First-principles data

DFT (PBEsol) run on orthorhombic GeSi₂O₆ (space group C222) finished: a-axis lattice constant = 5.143 Å, cell length b = 9.045 Å, unit-cell edge length c = 5.667 Å, crystallographic density D_x = 2.832 g/cm^3, mean nearest-neighbor separation = 1.630 Å, shortest Si–neighbor distance in the first coordination shell = 1.615 Å